First-principles data

crystal  space group  system  method  remark  result
trigonal V2PdAuS4  P-3m1, #164  -  PBEsol+DMFT  -  largest long-lived d-shell local moment in the paramagnetic state 0.217 Bohr magnetons; highest instantaneous on-site magnetic moment of the d electrons 1.815 Bohr magnetons; QP mass enhancement 1.323
tetragonal Ta2NbIn  P4/mmm, #123  same cell size and shape as Zr2NbIn  PBEsol+DMFT  -  largest long-lived d-shell local moment in the paramagnetic state 0.000 Bohr magnetons; highest instantaneous on-site magnetic moment of the d electrons 1.674 Bohr magnetons; QP mass enhancement 1.016
Lu2Pd2Ge  Immm  -  PBEsol+DMFT  -  largest long-lived d-shell local moment in the paramagnetic state 0.000 Bohr magnetons; highest instantaneous on-site magnetic moment of the d electrons 0.760 Bohr magnetons; QP mass enhancement 1.008
trigonal V2PtS4Se2  P3m1, #156  -  PBEsol+DMFT  -  largest long-lived d-shell local moment in the paramagnetic state 0.877 Bohr magnetons; highest instantaneous on-site magnetic moment of the d electrons 1.948 Bohr magnetons; QP mass enhancement 1.720
LiYPdSi  F-43m  -  PBEsol+DMFT  -  largest long-lived d-shell local moment in the paramagnetic state 0.012 Bohr magnetons; highest instantaneous on-site magnetic moment of the d electrons 0.779 Bohr magnetons
hexagonal molybdenum dinitride (MoN2)  P63/mmc, #194  under uniaxial strain of +1.2% in the [11-20] direction  PBEsol+DMFT  -  largest long-lived d-shell local moment in the paramagnetic state 0.000 Bohr magnetons; highest instantaneous on-site magnetic moment of the d electrons 1.672 Bohr magnetons
tetragonal In2MnSnS4  I-42m, #121  -  PBEsol+DMFT  -  largest long-lived d-shell local moment in the paramagnetic state 4.760 Bohr magnetons; highest instantaneous on-site magnetic moment of the d electrons 4.785 Bohr magnetons
tetragonal NbW3  P42/mmc, #131  -  PBEsol+DMFT  -  largest long-lived d-shell local moment in the paramagnetic state 0.081 Bohr magnetons; highest instantaneous on-site magnetic moment of the d electrons 1.707 Bohr magnetons; QP mass enhancement 1.031
cubic RhAu3  Pm-3m, #221  -  PBEsol+DMFT  -  largest long-lived d-shell local moment in the paramagnetic state 0.236 Bohr magnetons; highest instantaneous on-site magnetic moment of the d electrons 1.199 Bohr magnetons; QP mass enhancement 1.275
cubic Mn3CdN  Pm-3m, #221  -  PBEsol+DMFT  not the ground state  largest long-lived d-shell local moment in the paramagnetic state 3.274 Bohr magnetons; highest instantaneous on-site magnetic moment of the d electrons 3.482 Bohr magnetons
Heusler TiNi2Ga  -  -  PBEsol+DMFT  -  largest long-lived d-shell local moment in the paramagnetic state 0.105 Bohr magnetons; highest instantaneous on-site magnetic moment of the d electrons 1.600 Bohr magnetons; QP mass enhancement 1.304
tetragonal MgCoNi2C  P4/mmm, #123  -  PBEsol+DMFT  -  largest long-lived d-shell local moment in the paramagnetic state 0.346 Bohr magnetons; highest instantaneous on-site magnetic moment of the d electrons 1.425 Bohr magnetons; QP mass enhancement 1.472